{"formula": "tetragonal (P42/nmc) phase of Hf0.5Zr0.5O2 doped with Ba on 3.12% of cation sites, with 1.56% of the O sites vacant for charge compensation", "case": "clamped to the polar phase's (111) plane at -1% biaxial strain, in its own lowest orientation, one quasi-random Zr16Hf15BaO63 cell", "xc": "r2SCAN+rVV10", "remark": "the tetragonal cell is distorted, and is tetragonal only on average", "mean Bader charge on Hf atoms [e]": 2.73, "mean Bader charge on Zr atoms [e]": 2.69}